According to GW (G0W0@LDA), LiNbO3 (#160) has a calculated VBM–CBM gap of 4.44 eV. As measured, LiNbO3 (trigonal, R3c) has a band gap of 4.0 eV. According to r2SCAN, MgZnO2 (I41/amd) has a calculated VBM–CBM gap of 2.59 eV. Experimentally, Mg0.5Zn0.5O (alloy) has a band gap of 4.5 eV (film). At the PBE level, α-BiFeO3 (-2.25% (0001) biaxial strain) (remark: doubtful) shows a calculated VBM–CBM gap of 0.95 eV. According to PBE, Ta2AsP (#44) (-0.8% (100) biaxial strain) has a calculated VBM–CBM gap of 0.00 eV.